Calculated properties

1. orthorhombic CoNiGeSi (Pmm2, #25): PET-OMat-S (machine-learned potential) (remark: doubtful: it relaxed to a cell whose proportions differ from the given one's by over 8%) G_VRH 42.88 GPa, E_VRH 118.3 GPa, ν_VRH 0.380, polycrystalline longitudinal elastic wave velocity vl 5.473 km/s, polycrystalline shear wave velocity 2.409 km/s, Debye temperature from elastic constants 351.1 K
2. CrBr3 (R-3), sheet, 2 layers: HSEsol net magnetic moment μ 0.75 μ_B/atom